r2SCAN run on calcium platinum germanide Ca4Pt7Ge6 [Im-3m] finished: absorption of a small sphere in water (400 to 700 nm) = 20 μm²/μm³, absorption of a small sphere in water (700 to 1350 nm) = 5.3 μm²/μm³
r2SCAN run on YZrNi2 [P21/m] finished: absorption of a small sphere in water (400 to 700 nm) = 15 μm²/μm³, absorption of a small sphere in water (700 to 1350 nm) = 5.6 μm²/μm³
r2SCAN run on ScTi2Ru intermetallic [Immm] finished: absorption of a small sphere in water (400 to 700 nm) = 12 μm²/μm³, absorption of a small sphere in water (700 to 1350 nm) = 4.1 μm²/μm³
r2SCAN run on Sr2Au4GaAl3 intermetallic [P-4m2] finished: absorption of a small sphere in water (400 to 700 nm) = 24 μm²/μm³, absorption of a small sphere in water (700 to 1350 nm) = 4.0 μm²/μm³
r2SCAN run on ScAgIn intermetallic [P-62m] finished: absorption of a small sphere in water (400 to 700 nm) = 15 μm²/μm³, absorption of a small sphere in water (700 to 1350 nm) = 4.7 μm²/μm³
r2SCAN run on Ta3Al5 [Cmmm] finished: absorption of a small sphere in water (400 to 700 nm) = 14 μm²/μm³, absorption of a small sphere in water (700 to 1350 nm) = 4.9 μm²/μm³
r2SCAN run on RhPdCuZn [F-43m] finished: absorption of a small sphere in water (400 to 700 nm) = 16 μm²/μm³, absorption of a small sphere in water (700 to 1350 nm) = 5.5 μm²/μm³
r2SCAN run on ScHfZr intermetallic [I4mm] finished: absorption of a small sphere in water (400 to 700 nm) = 19 μm²/μm³, absorption of a small sphere in water (700 to 1350 nm) = 6.0 μm²/μm³